Calculated properties

crystal; symmetry; system; functional; remark; effective mass of electrons [m_e]; observed
Ga4P2SbAs; Pm; -; r2SCAN; -; 0.10; -
In4AlP4As; I-4m2; -; HSE06; -; 0.11; -
4H-CdBr2; -; two-dimensional structure, 4 layers; HSE06+D3; -; 0.29; -
Mg2HgSe2Te; P3m1; -; r2SCAN; -; 0.12; -
Hg2CdS3; Cmc21; -; LAK; -; 0.08; -
AlZn2AgSe4; Fmm2; -; r2SCAN+D3(BJ); -; 0.14; -
Y2ScN3; Immm; -; MS-PBEl; doubtful; 0.20; -
Al4InP5; I-4; -; r2SCAN; doubtful; 0.33; -
SnZnNa2SSe3; Cm; -; r2SCAN; -; 0.21; -
SnSSe; C2/c; two-dimensional structure, 1 layer; r2SCAN+D3(BJ); doubtful; 0.35; -
Y4N2Br5Cl; Cm; -; r2SCAN; -; 1.23; -
CdSiSb2; I-42d; -; mBEEF; -; 0.04; -
wurtzite AlAs; P63mc; -; LDA; -; 0.29; AlAs (F-43m): electron mass = 0.71 m_e (density-of-states, X minimum)
PtFr2H2; I4/mmm; -; HSE06; -; 0.33; -
GaAgP2S6; C2; -; r2SCAN; -; 0.41; -
WMoPbK2O8; R3m; -; r2SCAN; doubtful; 1.83; -
BeBaPH; P3m1; -; PBEsol; -; 1.13; -
Sr6Te2SeI6; C2/m; -; r2SCAN+D3(BJ); doubtful; 0.67; -
RuFeP4; P2/m; -; r2SCAN; -; 1.11; -
Y2MnAsO8; I-4m2; -; r2SCAN+rVV10; doubtful; 2.43; -
Al2PBi; I-42d; -; PBEsol+D3(BJ); -; 0.31; -
AgScRbCsF6; R3; -; HSE06; -; 0.57; -
Au2Ba5O8; I4/mmm; -; PBEsol+D3(BJ); -; 0.58; -
Al4TeS3Se2; Cm; -; r2SCAN; -; 0.41; -